{"compound": "C22H26N4O4", "space_group": "P-1", "method": "r2SCAN+rVV10", "dE_g/dP [meV/GPa]": -63.4, "computed ∂Eg/∂(ln V) [eV]": 0.63, "computed V(∂Eg^dir/∂V) [eV]": 0.17, "bulk modulus B [GPa]": 9.9}
{"compound": "SnSb3(PO4)4", "space_group": "Pm", "method": "r2SCAN", "dE_g/dP [meV/GPa]": -42.5, "computed ∂Eg/∂(ln V) [eV]": 1.09, "computed V(∂Eg^dir/∂V) [eV]": 0.60, "bulk modulus B [GPa]": 25.6}
{"compound": "AlCrF5", "space_group": "Immm", "method": "r2SCAN+U", "dE_g/dP [meV/GPa]": -4.0, "computed ∂Eg/∂(ln V) [eV]": 0.42, "computed V(∂Eg^dir/∂V) [eV]": 0.35, "slope of ln(magnetic moment) vs. ln(volume)": 0.01, "bulk modulus B [GPa]": 106}
{"compound": "Ba3La4O9", "space_group": "R3", "method": "r2SCAN", "dE_g/dP [meV/GPa]": 9.5, "computed ∂Eg/∂(ln V) [eV]": -0.89, "computed V(∂Eg^dir/∂V) [eV]": -0.89, "bulk modulus B [GPa]": 93.8}
{"compound": "SrLaCuSeS2", "space_group": "Cmcm", "method": "r2SCAN+rVV10", "dE_g/dP [meV/GPa]": 3.7, "computed ∂Eg/∂(ln V) [eV]": -0.18, "computed V(∂Eg^dir/∂V) [eV]": -0.62, "bulk modulus B [GPa]": 48.0}
{"compound": "Li4BaCu3F12", "space_group": "Im-3", "method": "r2SCAN", "dE_g/dP [meV/GPa]": -4.1, "computed ∂Eg/∂(ln V) [eV]": 0.29, "computed V(∂Eg^dir/∂V) [eV]": 0.31, "slope of ln(magnetic moment) vs. ln(volume)": 0.05, "bulk modulus B [GPa]": 69.6}
{"compound": "Hf2Pd2AlSb", "space_group": "I-42d", "method": "r2SCAN", "dE_g/dP [meV/GPa]": 8.4, "computed ∂Eg/∂(ln V) [eV]": -1.13, "computed V(∂Eg^dir/∂V) [eV]": -1.20, "bulk modulus B [GPa]": 134}
{"compound": "AgSbAsO6", "space_group": "C2/c", "method": "r2SCAN", "dE_g/dP [meV/GPa]": -9.4, "computed ∂Eg/∂(ln V) [eV]": 0.92, "computed V(∂Eg^dir/∂V) [eV]": 0.26, "slope of ln(magnetic moment) vs. ln(volume)": -0.09, "bulk modulus B [GPa]": 98.3}
{"compound": "Bi2ZnCoO6", "space_group": "R3", "method": "r2SCAN+U", "dE_g/dP [meV/GPa]": -21.3, "computed ∂Eg/∂(ln V) [eV]": 2.47, "computed V(∂Eg^dir/∂V) [eV]": 0.83, "slope of ln(magnetic moment) vs. ln(volume)": 3.92, "bulk modulus B [GPa]": 116}
{"compound": "TlSe-type KInS2", "space_group": "I4/mcm", "method": "r2SCAN", "dE_g/dP [meV/GPa]": 44.3, "computed ∂Eg/∂(ln V) [eV]": -1.17, "computed V(∂Eg^dir/∂V) [eV]": -1.22, "bulk modulus B [GPa]": 26.3}
{"compound": "Y2Te3", "space_group": "C2/m", "method": "r2SCAN+rVV10", "dE_g/dP [meV/GPa]": -112, "computed ∂Eg/∂(ln V) [eV]": 4.11, "bulk modulus B [GPa]": 36.7}
{"compound": "RbCuO2", "space_group": "Cmcm", "method": "r2SCAN", "dE_g/dP [meV/GPa]": 11.1, "computed ∂Eg/∂(ln V) [eV]": -0.32, "computed V(∂Eg^dir/∂V) [eV]": -0.32, "bulk modulus B [GPa]": 29.0}
{"compound": "Ca2Cu2HfS5", "space_group": "C2/m", "method": "r2SCAN", "dE_g/dP [meV/GPa]": -40.9, "computed ∂Eg/∂(ln V) [eV]": 2.54, "computed V(∂Eg^dir/∂V) [eV]": 1.71, "bulk modulus B [GPa]": 62.2}
{"compound": "AgMgGaSe3", "space_group": "Cm", "method": "r2SCAN+rVV10", "dE_g/dP [meV/GPa]": 49.9, "computed ∂Eg/∂(ln V) [eV]": -2.77, "computed V(∂Eg^dir/∂V) [eV]": -2.91, "bulk modulus B [GPa]": 55.6}
{"compound": "lanthanum copper oxysulfide", "space_group": "P4/nmm", "method": "r2SCAN", "dE_g/dP [meV/GPa]": -5.6, "computed ∂Eg/∂(ln V) [eV]": 0.50, "computed V(∂Eg^dir/∂V) [eV]": 0.50, "bulk modulus B [GPa]": 89.1}
{"compound": "Ti2Pt2InBi", "space_group": "I-42d", "method": "r2SCAN", "dE_g/dP [meV/GPa]": 7.7, "computed ∂Eg/∂(ln V) [eV]": -1.03, "computed V(∂Eg^dir/∂V) [eV]": -1.03, "bulk modulus B [GPa]": 135}